DFT results

PBEsol on rescaled r2SCAN geometries predicts that He bound to the Ru vacancy in Ru₂Al₃ (space group No. 139) (He next to 9 Al and 5 Ru) (remark: not checked against measurements) has a binding energy of interstitial He to the vacancy (positive if they attract, without zero-point energy) of 2.66 eV and a binding energy of interstitial He to the vacancy (positive if they attract, with zero-point energy from r2SCAN) of 2.67 eV.

RPBE on rescaled r2SCAN geometries predicts that He bound to the Ir vacancy in IrSi (space group No. 62) (He next to 6 Si and 4 Ir) (remark: not checked against measurements) has a binding energy of interstitial He to the vacancy (positive if they attract, without zero-point energy) of 1.83 eV and a binding energy of interstitial He to the vacancy (positive if they attract, with zero-point energy from r2SCAN) of 1.88 eV.

RPBE on rescaled r2SCAN geometries predicts that He trapped at a vacancy of C in TaC (space group Fm-3m) (He next to 3 Ta and 3 C) (remark: not checked against measurements) has a binding energy of interstitial He to the vacancy (positive if they attract, without zero-point energy) of 2.06 eV and a binding energy of interstitial He to the vacancy (positive if they attract, with zero-point energy from r2SCAN) of 2.11 eV.

PBEsol on rescaled r2SCAN geometries gives He bound to the Si vacancy in Pd₂Si (space group No. 189) (the lowest of the inequivalent Si sites, He next to 9 Pd) (remark: not checked against measurements) a binding energy of interstitial He to the vacancy (positive if they attract, without zero-point energy) of 1.30 eV and a binding energy of interstitial He to the vacancy (positive if they attract, with zero-point energy from r2SCAN) of 1.31 eV.